First-principles data

A15 Ti$_{3}$Ir, under biaxial strain of +3.6% in the (001) plane by LDA -> calculated band gap 0.0 eV; vs measured: unstrained Ti3Ir (A15, Pm-3n): band gap = 0 eV (a metal, no gap)
In$_{4}$AlP$_{4}$As (space group I$\bar{4}$m2) by GFN1-xTB (tight binding) -> bulk modulus 66 GPa
PdP$_{2}$O$_{6}$ (space group Pmna) by r2SCANh -> calculated band gap 3.4 eV
Li2PbGeSe4 (space group I-42m) by HSE06 -> energy of formation -0.8 eV/atom
ScNb2Si (space group P4/mmm) by PBEsol+DMFT -> calculated band gap 0.0 eV
Au3VS2Te2 (space group Cmm2) by PBEsol -> volume 26 Å³/atom
Nb4Ni (space group Fmmm) by PET-OMat-S (machine-learned potential) -> bulk modulus 175 GPa
MgCu2GeSe4 (space group I-42m) by GW (G0W0@HSE06) -> calculated band gap 1.3 eV